Simulation summary

* Ga$_{3}$Al$_{2}$BAs$_{6}$ (P3m1): r²SCAN a-axis lattice constant 3.919 angstrom, unit-cell edge length c 19.26 angstrom
* karrooite (MgTi2O5) (Cmcm), W substituting for Mg, 1 in 6: SCAN+rVV10 net spin magnetization integrated over the cell 3.998 Bohr magnetons
* Ti3Nb2Ru6Al (Pmm2), neutral Nb vacancy (site 1 of 2), 24-atom cell: vdW-DF2 (remark: doubtful: the average over energy may be far from the value at the Fermi level itself, and can even change the other way) mean density of states in a window of roughly ±0.4 eV centred on E$_{F}$ 0.401 states/eV per atom
* NbV$_{4}$W$_{5}$ (P4/mmm), (110)-oriented surface, 4.4 Å film: DFT-LDA (remark: doubtful: it includes the strain energy of another functional's geometry) surface formation energy 3.43 J m⁻²